Within DFT-PBEsol, Co$_\text{Mn}$ in zincblende manganese mononitride (substituted fraction x = 1/16) is found to have a lattice constant a of 4.207 Å, a mean distance from the doped site to its 4 nearest neighbours of 1.863 Å and a change in volume per atom of 0.015 %. A neutral Rh-on-Au antisite (5-fold site) in La2RhAu3Zn4 (P-4m2) (30-atom cell) was studied in v2-sregTM, where its density of states within about 0.4 eV of the Fermi level equals 0.601 states/eV per atom. Au2Al (Cmc21) was studied in AM05 (remark: doubtful: it includes the strain energy of another functional's geometry), where its formation energy equals -0.3 eV per atom. Measurements on Au2Al (phase not stated) find a formation enthalpy of -25 kcal/mol (298 K). Within LAK, Cd substituting for Mg (next to 10 Mg) in CaMg11Pd (C2/m) (4.55% Cd) is found to have a density of states within about 0.4 eV of the Fermi level of 0.436 states/eV per atom. Pt$_\text{Rh}$ (next to 1 As, 2 Rh and 5 Sn) in Rh$_{4}$Sn$_{3}$As (Pm, no. 6) (substituted fraction x = 1/16) was studied in MS1, where its density of states within about 0.4 eV of the Fermi level equals 0.387 states/eV per atom. Within DFT-HSE06, Cs2NaLi2Br5 (C2/m) (remark: doubtful: the cell and its end members may not have kept one structure) is found to have an energy of mixing from Cs2Li3Br5 and Cs2Na3Br5 in the C2/m structure of -20.45 meV/atom. Within HSE03, the (11-20) surface of Mn2AuC (R-3m) (8.6 Å film) (remark: doubtful: it includes the strain energy of another functional's geometry) is found to have a surface energy of 1.6 J/m². Neutral V$_\text{Ge}$ (site 1 of 2) in Si$_{4}$CGe$_{3}$ (Pmm2, no. 25) (32-atom supercell, referenced to the pure elements) was studied in DFT-r2SCAN, where its formation energy equals 2.3 eV. Ta$_{2}$MoN$_{3}$ (P$\bar{6}$2m, no. 189) was studied in r2SCAN+SOC, where its volume equals 11 Å³ per atom. BaCaZnP$_{2}$ (Cmc2$_{1}$, no. 36) was studied in DFT-PBEsol, where its computed widest gap near the Fermi level equals 0.510 eV and its computed gap between filled and empty levels equals 0.510 eV. Br substituting for Cl (site 2 of 2) in Ti2HgCl4 (C2/m) (12.5% Br) was studied in r2SCAN+D3(BJ) (remark: doubtful: the cells may differ in a second way, such as a distortion that only some of them made, so their differences needn't come from the stated change), where its lattice constant b equals 3.236 Å. Within DFT-r2SCAN, the NbPtSi(110) surface (Pnma, no. 62) (8.2 Å thin film) is found to have a density of states within about 0.2 eV of the Fermi level of 0.631 states/eV per atom. The (110) surface of TaV4Mo5 (P4/mmm) (8.7 Å film) was studied in r2SCAN+SOC (remark: doubtful), where its density of states within about 0.2 eV of the Fermi level equals 0.818 states/eV per atom. A sheet of Ge2SSe was studied in DFT-r2SCAN, where its computed widest gap near the Fermi level equals 1.288 eV and its computed gap between filled and empty levels equals 1.288 eV. Within DFT-PBEsol, neutral Sr$_\text{i}$ in SrLaPSe (R3m, no. 160) (28-atom supercell, referenced to the pure elements) (remark: doubtful) is found to have a formation energy of 2.5 eV. Within DFT-HSE06, Al$_\text{Ge}$ (site 9 of 13) in Ge$_{13}$Si$_{3}$ (R3m, no. 160) (substituted fraction x = 1/39) is found to have a computed gap between filled and empty levels of 0.000 eV. RbKLiAs (P21/m) was studied in HLE16, where its mean electron effective mass equals 0.29 electron masses. Within DFT-r2SCAN, IrNi$_{6}$Cu (Fmmm, no. 69) is found to have a volume of 11 Å³ per atom. Within optB88-vdW, W substituting for Nb in ZrTaNb2 (P4/mmm) (25% W) is found to have a density of states within about 0.4 eV of the Fermi level of 1.438 states/eV per atom. the WCoNi$_{2}$Si$_{5}$(11$\bar{2}$0) surface (P3m1, no. 156) (3.7 Å thin film) was studied in DFT-r2SCAN, where its surface energy equals 1.8 J/m². Within N12, neutral V$_\text{B}$ (site 4 of 6) in FeCoNiB$_{3}$ (Cm, no. 8) (supercell size: 36 atoms) (remark: doubtful) is found to have a net spin moment of the cell of 4.46 μB. As substituting for P in BSi2P (I-42d) (1 in 16) was studied in DFT-PBEsol, where its substitution energy equals 0.5 eV. Au$_\text{Pt}$ (site 3 of 3) in PuPt$_{5}$ (Cm, no. 8) (substituted fraction x = 1/30) was studied in DFT-PBEsol, where its substitution energy equals 0.4 eV. Ba2LiAgCu2As4 (P-4m2) was studied in r2SCAN+SOC (remark: doubtful: it includes the strain energy of another functional's geometry), where its energy of mixing from BaAgCuAs2 and BaLiCuAs2 in the P4/nmm structure equals -12.78 meV/atom. The (100) surface of TiRhPtAu (I-4m2) (7.9 Å film) was studied in DFT-r2SCAN, where its work function equals 4.6 eV. Within DFT-HSE06, Co$_\text{Ni}$ (site 1 of 2) in SrNi$_{4}$O$_{8}$ (R$\bar{3}$m, no. 166) (doped with 25% cobalt) is found to have a net spin moment of the cell of 1 μB and a largest spin moment on one atom of 0.569 μB. Neutral V$_\text{W}$ (site 1 of 3) in TaW$_{3}$S$_{5}$Se$_{3}$ (P3m1, no. 156) (supercell size: 36 atoms) was studied in r2SCAN+rVV10+SOC, where its density of states within about 0.4 eV of the Fermi level equals 0.318 states/eV per atom. Within DFT-r2SCAN, In$_\text{Au}$ (site 4 of 4) in Ca$_{2}$Au$_{8}$Sn (P$\bar{1}$, no. 2) (substituted fraction x = 1/24) is found to have a density of states within about 0.4 eV of the Fermi level of 0.322 states/eV per atom. LaNiO6I (P312) was studied in DFT-PBEsol, where its bulk modulus equals 134 GPa. Ti$_{6}$GaSn$_{2}$ (P31m, no. 157) was studied in DFT (LDA), where its density of states within about 0.4 eV of the Fermi level equals 0.991 states/eV per atom. the Ta$_{2}$NbRu$_{3}$(110) surface (P4/mmm, no. 123) (4.3 Å thin film) was studied in DFT-PBEsol, where its surface energy equals 2.6 J/m². Within DFT-r2SCAN, Cu$_{6}$V$_{2}$S$_{4}$TeSe$_{3}$ (Cm, no. 8) is found to have a volume of 21 Å³ per atom.